Calculated properties

| Compound | Space group | Functional | Theoretical Eg^SOC [eV] |
|---|---|---|---|
| Sr2RhPt3Sn4 intermetallic | P-4m2 | r²SCAN | 0.00 |
| LiHgBi intermetallic | F-43m | HSE | 0.00 |
| Pd2RhSb | P4/mmm | r²SCAN | 0.00 |
| BaCu2Sn2 intermetallic | C2/m | r²SCAN | 0.00 |
| RhPtCuZn | F-43m | r²SCAN | 0.00 |
| lanthanum tantalum nitride La5TaN6 | C2/m | HSE | 0.00 |
| Sc4Ir2Zn | R-3m | r²SCAN | 0.00 |
| cobalt tantalum telluride CoTaTe5 | Cmcm | HSE | 0.00 |
| YSn5 intermetallic | Cmmm | r²SCAN | 0.00 |
| lanthanum iridium zinc arsenide La2Ir4ZnAs3 | P-4m2 | r²SCAN | 0.00 |
| Ta5AlGe2 | I4/mcm | r²SCAN | 0.00 |
| silver magnesium tin selenide AgMg2SnSe4 | I-42m | r2SCAN+rVV10 | 0.00 |
| Bi2ZnF11 | Ibam | HSE | 0.00 |
| Sr2PtGa intermetallic | R3m | r2SCAN+rVV10 | 0.00 |
| BaInGeF | P4/nmm | HSE | 0.00 |
| Br5Cl2Cs3Tl2 | I4/mmm | HSE | 0.00 |
| Mg8PtCu2 intermetallic | C2/m | r²SCAN | 0.00 |
| Rh2TaSn intermetallic | I4/mmm | r²SCAN | 0.00 |
| Ag3STe | P-1 | HSE | 0.00 |
| RbKAl2Sn2 | P4mm | HSE | 0.00 |
| InZr2Te4 | P2/m | r2SCAN+rVV10 | 0.00 |
| AlC2GeHf4 | P-6m2 | r²SCAN | 0.00 |
| MgAuIn | P-62m | r²SCAN | 0.00 |
| ordered Pd2Sb0.5As0.5 | Cmc2_1 | HSE | 0.00 |
| Ca3PtSn3Bi2 intermetallic | P-62m | HSE | 0.00 |
| gold silicide AuSi | Cmcm | r²SCAN | 0.00 |
| Ni8RuPt2 | P-1 | r²SCAN | 0.00 |
| barium bismuth antimonide Ba2BiSb | Amm2 | HSE | 0.00 |
| In8SnBi2 intermetallic | Immm | r²SCAN | 0.00 |
| CaLaNi4Sn2 | P-6m2 | r²SCAN | 0.00 |
| Pb2CmSbO6 | C2/c | r²SCAN | 2.20 |
| Y3ZrIr8 intermetallic | R3m | r²SCAN | 0.00 |